Calculated properties

| Compound | Theory | z(Pd) − z(top atoms of clean surface) [Å] | off-site relaxation distance of palladium [Å] | Pd–Al nearest-neighbour distance [Å] | Pd–Ru nearest-neighbour distance [Å] | Atoms-in-molecules (AIM) charge of palladium [e] | max. host atom displacement [Å] |
|---|---|---|---|---|---|---|---|
| Al-terminated RuAl(100) with one Ru atom 4.3 Å below the surface replaced by Pd | rev-vdW-DF2 | -4.29 | 0.01 | 2.64 | 2.97 | -1.50 | 0.06 |